| crystal | symmetry | method | remark | result | measured |
|---|---|---|---|---|---|
| grossite Al4CaO7 | - | hybrid DFT (HSE06) | - | calculated Eg (direct) 5.82 eV; mass density 2.89 g/cm^3; E_hull (compound itself excluded from the hull) -13 meV/atom | density = 2.9 g/cm³ (specific gravity) |
| Tm6ReO12 | R-3 | hybrid DFT (HSE06) | 4f levels left out | calculated Eg (direct) 1.63 eV; calculated electronic band gap Eg with SOC included 1.58 eV | - |
| tetragonal Zn2SiS4 | I-42m, #121 | hybrid DFT (HSE06) | - | calculated Eg (direct) 4.38 eV | - |
| tetragonal TaCu2LiSe4 | P-42m, #111 | DFT (r2SCAN) | - | calculated Eg (direct) 2.10 eV | - |
| rhombohedral WMnMg2O6 | R3, #146 | PBE0 | - | calculated Eg (direct) 4.20 eV; mass density 5.86 g/cm^3; E_hull (compound itself excluded from the hull) 16 meV/atom | - |
| cubic CdLa2O4 | Fd-3m, #227 | hybrid DFT (HSE06) | - | calculated Eg (direct) 3.60 eV; calculated electronic band gap Eg with SOC included 3.33 eV; mass density 5.95 g/cm^3; E_hull (compound itself excluded from the hull) 177 meV/atom | - |
| InAs | - | hybrid DFT (HSE06) | - | calculated Eg (direct) 0.43 eV; calculated electronic band gap Eg with SOC included 0.30 eV | band gap = 0.36 eV (sphalerite, at Γ) |
| monoclinic Pb3B2O6 | C2/m, #12 | HSE06+D3 | - | calculated Eg (direct) 4.01 eV; calculated electronic band gap Eg with SOC included 3.63 eV; mass density 7.52 g/cm^3; E_hull (compound itself excluded from the hull) 29 meV/atom | - |
| orthorhombic CoY2BaO5 | Pnma, #62 | hybrid DFT (HSE06) | - | calculated Eg (direct) 3.91 eV; mass density 6.10 g/cm^3; E_hull (compound itself excluded from the hull) 2 meV/atom | - |
| monoclinic Cd2HgSe3 | Cc, #9 | hybrid DFT (HSE06) | - | calculated Eg (direct) 0.93 eV | - |
| monoclinic Al2InP3 | Cc, #9 | hybrid DFT (HSE06) | - | calculated Eg (direct) 2.49 eV; calculated electronic band gap Eg with SOC included 2.28 eV | - |
| Bi2GeTe4 | R-3m | hybrid DFT (HSE06) | - | calculated Eg (direct) 0.83 eV | band gap = 0.2 eV (0 K) |